Calculated properties

According to CCSD(T)//ωB97X-D3(BJ), MoF₂⁻ formation by electron attachment to gas-phase MoF₃ with loss of a neutral fluorine atom (remark: not checked against measurements; a ground state's spin is unsure) has a thermochemical threshold Eth(0 K) of 3.99 eV. At the r²SCAN-D4//ωB97X-D3(BJ) level, the gas-phase dissociative ionization e⁻ + InEt(hmds) → InEt⁺ + hmds + 2 e⁻ (hmds: bis(trimethylsilyl)amido) (remark: not checked against measurements) shows a thermochemical threshold Eth(0 K) of 8.90 eV. At the ωB97M-V//ωB97X-D3(BJ) level, the gas-phase dissociative ionization e⁻ + MoCpMe → MoCp + CH3⁺ + 2 e⁻ (remark: not checked against measurements) shows a thermochemical threshold Eth(0 K) of 12.77 eV. At the ωB97M-V//ωB97X-D3(BJ) level, the gas-phase dissociative electron attachment e⁻ + MoCp(OMe) → Mo(OMe) + Cp⁻ (remark: not checked against measurements) shows a thermochemical threshold Eth(0 K) of 2.42 eV. At the PBE0-D3(BJ)//ωB97X-D3(BJ) level, the gas-phase ion-pair formation e⁻ + AlCl2(OPh) → AlCl2⁺ + OPh⁻ + e⁻ (remark: not checked against measurements) shows a thermochemical threshold Eth(0 K) of 9.65 eV. At the B2GP-PLYP-D3(BJ)//ωB97X-D3(BJ) level, dissociative electron capture by gaseous GeH₄ to give GeH₃ + H⁻ (remark: not checked against measurements) shows a thermochemical threshold Eth(0 K) of 3.01 eV. At the ωB97M-V//ωB97X-D3(BJ) level, NH₂⁻ formation from gaseous MoF₃(NH₂) by electron-induced ion-pair dissociation, leaving MoF₃⁺ (remark: not checked against measurements) shows a thermochemical threshold Eth(0 K) of 11.74 eV. At the ωB97M-V//ωB97X-D3(BJ) level, SiF₂(NCO)⁻ formation by electron attachment to gas-phase SiF₃(NCO) with loss of a neutral fluorine atom (remark: not checked against measurements) shows a thermochemical threshold Eth(0 K) of 4.33 eV. According to B2GP-PLYP-D3(BJ)//ωB97X-D3(BJ), the gas-phase dissociative electron attachment e⁻ + Ru(EtCp)(dmpd) → Ru(dmpd)⁻ + EtCp (dmpd: 2,4-dimethylpentadienyl) (remark: not checked against measurements) has a thermochemical threshold Eth(0 K) of 5.19 eV. At the B2GP-PLYP-D3(BJ)//ωB97X-D3(BJ) level, dissociative ionization of gaseous CF₂ClBr into CFClBr + F⁺ + 2 e⁻ by electron impact (remark: this method's mean absolute error is over its lab check's limit) shows a thermochemical threshold Eth(0 K) of 22.12 eV. According to B2GP-PLYP-D3(BJ)//ωB97X-D3(BJ), the gas-phase electron-impact dissociative ionization e + CHF₂CHF → CHF₂CF⁺ + H + 2e (parent molecule: 1,2,2-trifluoroethyl radical) (remark: not checked against measurements) has a thermochemical threshold Eth(0 K) of 14.07 eV. According to B2GP-PLYP-D3(BJ)//ωB97X-D3(BJ), dissociative electron capture by gaseous TaClBr₄ to give TaBr₄ + Cl⁻ (remark: not checked against measurements) has a thermochemical threshold Eth(0 K) of 0.15 eV. According to B2GP-PLYP-D3(BJ)//ωB97X-D3(BJ), dissociative ionization of gaseous CoBr(CO) into Co(CO) + Br⁺ + 2 e⁻ by electron impact (remark: not checked against measurements) has a thermochemical threshold Eth(0 K) of 16.02 eV. At the r²SCAN-D4//ωB97X-D3(BJ) level, the gas-phase dissociative ionization e⁻ + CF3CHFCF3 → i-C3F7 + H⁺ + 2 e⁻ (parent molecule: 1,1,1,2,3,3,3-heptafluoropropane) shows a thermochemical threshold Eth(0 K) of 17.69 eV. At the PBE0-D3(BJ)//ωB97X-D3(BJ) level, HfHCl₂⁻ formation by electron attachment to gas-phase HfHCl₃ with loss of a neutral chlorine atom (remark: not checked against measurements) shows a thermochemical threshold Eth(0 K) of 4.34 eV. According to ωB97M-V//ωB97X-D3(BJ), the gas-phase electron-impact dissociative ionization e + CH₂FI → CHFI⁺ + H + 2e has a thermochemical threshold Eth(0 K) of 12.27 eV. According to B2GP-PLYP-D3(BJ)//ωB97X-D3(BJ), the gas-phase dissociative electron attachment e⁻ + GeMe3(OSiH3) → GeMe2(OSiH3)⁻ + CH3 (remark: not checked against measurements) has a thermochemical threshold Eth(0 K) of 1.63 eV. At the PBE0-D3(BJ)//ωB97X-D3(BJ) level, the gas-phase dissociative electron attachment e⁻ + ZnH(NHtBu) → Zn(NHtBu)⁻ + H (remark: not checked against measurements) shows a thermochemical threshold Eth(0 K) of 2.14 eV. According to PBE0-D3(BJ)//ωB97X-D3(BJ), MoF₃(NH₂)⁻ formation by electron attachment to gas-phase MoF₄(NH₂) with loss of a neutral fluorine atom (remark: not checked against measurements) has a thermochemical threshold Eth(0 K) of 3.04 eV. According to PBE0-D3(BJ)//ωB97X-D3(BJ), dissociative ionization of gaseous FeH(CO)₄ into Fe(CO)₄ + H⁺ + 2 e⁻ by electron impact (remark: not checked against measurements; a ground state's spin is unsure) has a thermochemical threshold Eth(0 K) of 16.10 eV. According to CCSD(T)//ωB97X-D3(BJ), the gas-phase dissociative electron attachment e⁻ + IrMe2 → IrMe + CH3⁻ (remark: not checked against measurements) has a thermochemical threshold Eth(0 K) of 2.55 eV. At the ωB97M-V//ωB97X-D3(BJ) level, the gas-phase electron-impact dissociative ionization e + BiCl₃ → BiCl₂⁺ + Cl + 2e (remark: not checked against measurements) shows a thermochemical threshold Eth(0 K) of 11.43 eV. At the ωB97M-V//ωB97X-D3(BJ) level, MoClBr⁻ formation by electron attachment to gas-phase MoOClBr with loss of a neutral oxygen atom (remark: not checked against measurements) shows a thermochemical threshold Eth(0 K) of 4.04 eV. At the CCSD(T)//ωB97X-D3(BJ) level, the gas-phase electron-impact dissociative ionization e + SeO₃ → SeO₂⁺ + O + 2e (remark: not checked against measurements) shows a thermochemical threshold Eth(0 K) of 13.79 eV.